Calculated properties

α-cristobalite SiO2(101) with a single-silanol density of 4.9 nm⁻², band of the C-C stretch of CH bonded to two C and Hf (the lower in wavenumber of 2 such; one mode per cell) at the reacting site after the step O-H* + Hf(MeCp)2Me(OMe) → O-Hf(MeCp)Me(OMe)* + MeCpH, supercell cross-section 1.6 nm²; GGA-PBEsol (remark: the product may have lower forms); mean length of the stretching bonds: 1.421 Å
otherwise hydrogen-terminated Si(110) surface, band of the Ge-H stretch of GeH3 bonded to Si (4 modes per cell) at the reacting site after the step Ge2H6(g) → GeH3* + GeH3* (at two top atoms that face each other across a trough (bare Si and bare Si)), supercell cross-section 1.3 nm²; GGA-PBEsol (remark: the product may have lower forms); mean length of the stretching bonds: 1.538 Å